Calculated properties

With PET-MAD-S 1.6 (machine-learned potential), we obtain for HfVSb [I4/mmm] a K$_0$ of 115 GPa.
Calculations on hexagonal Cu1 Hf1 Sn1 [P6$_3$/mmc] with PET-OMat-S (machine-learned potential) yield a K$_0$ of 110 GPa.
Calculations on Cd2Hg4S3Se3 [Cm] with Stillinger-Weber (force field) yield a K$_0$ of 59 GPa.
With DFT (PBEsol), we obtain for orthorhombic Bi1 Pd2 [Cmc2$_1$] (in the unit cell of Pd$_2$Sb) a K$_0$ of 188 GPa.